scalar-relativistic r²SCAN run on isolated neutral W–Pb atom pair, lowest electronic state found, head-on collision, by centre-of-mass energy (remark: not checked against measurements) finished: r_min at 300 eV = 1.034 angstrom, r_min at 1000 eV = 0.786 angstrom, r_min at 3000 eV = 0.592 angstrom
RPBE on r²SCAN geometries run on Si(100)-(2×1), with one H on each dimer atom, then modified (H replaced by Br: 0.8 per nm²), recoil ejection of Br from the surface, kick along the outward normal to the Br atom, which has 1 Br-Si bond to the surface and is outermost, 1.18 nm² cell at 0 K (remark: the same calculation in r2SCAN missed its lab check on differences between elements' cohesive energies) finished: neutral Br removal energy at frozen geometry = 3.36 eV
rev-vdW-DF2 run on F atom transfer from adsorbed SiClF3 to the Si-terminated NiSi2(111) surface, leaving SiClF2* (remark: this method missed its lab check) finished: activation barrier relative to the adsorbed reactant = 0.95 eV, ETS relative to the gas-phase reactant = 0.69 eV
r²SCAN+rVV10//rev-vdW-DF2 run on (110)-oriented orthorhombic hafnium monosilicide surface [Pnma, no. 62], outer planes as cut: Si/Hf/Hf/Si at depths of 0.0/0.4/0.9/1.4 Å, axes: 6.9 × 3.8 × 5.2 Å (remark: not checked against measurements) finished: specific surface energy = 2.17 J/m²